- Li2ThN2 (P-3m1), bands: r2scan, direction: fastest, kelvin: 300, field: 100, length: 50: Monte Carlo on r2SCAN's valleys peak drift velocity v<sub>p</sub> of electrons 0.77 10⁷ cm/s, E-field to attain 90% of max. electron velocity 770 kV/cm, electron drift velocity under an applied field of 100 kV/cm 0.25 10⁷ cm/s, mean electron energy ⟨E⟩ (F = 100 kV/cm) 0.044 eV, average electron velocity over the first 50 nm at 100 kV/cm 0.24 10⁷ cm/s, electron mobility parallel to the electric field (Monte Carlo) 30 cm² V⁻¹ s⁻¹
- K<sub>2</sub>GeAs<sub>2</sub> (Ibam, no. 72): ensemble Monte Carlo (on r2SCAN's valleys corrected by HSE06) (remark: with couplings borrowed from higher states, still rising where the simulation ends) peak drift velocity v<sub>p</sub> of electrons 0.16 10⁷ cm/s
- pyrochlore lutetium stannate: ensemble Monte Carlo (on r2SCAN's valleys corrected by HSE06) peak drift velocity v<sub>p</sub> of electrons 2.08 10⁷ cm/s, E-field to attain 90% of max. electron velocity 410 kV/cm, electron mobility parallel to the electric field (Monte Carlo) 110 cm² V⁻¹ s⁻¹, mean electron energy ⟨E⟩ (F = 300 kV/cm) 0.103 eV, average electron velocity over the first 50 nm at 300 kV/cm 1.49 10⁷ cm/s, electron drift velocity under an applied field of 300 kV/cm 1.55 10⁷ cm/s
- MgHgO2 (R-3m): ensemble Monte Carlo (on r2SCAN's valleys corrected by HSE06) peak drift velocity v<sub>p</sub> of electrons 1.59 10⁷ cm/s, E-field to attain 90% of max. electron velocity 200 kV/cm, electron mobility parallel to the electric field (Monte Carlo) 270 cm² V⁻¹ s⁻¹, mean electron energy ⟨E⟩ (F = 300 kV/cm) 0.180 eV, average electron velocity over the first 50 nm at 300 kV/cm 1.58 10⁷ cm/s, electron drift velocity under an applied field of 300 kV/cm 1.57 10⁷ cm/s
- MgMoN2 (P63/mmc): ensemble Monte Carlo (on r2SCAN's valleys corrected by HSE06) (remark: with couplings borrowed from higher states, still rising where the simulation ends) peak drift velocity v<sub>p</sub> of electrons 1.44 10⁷ cm/s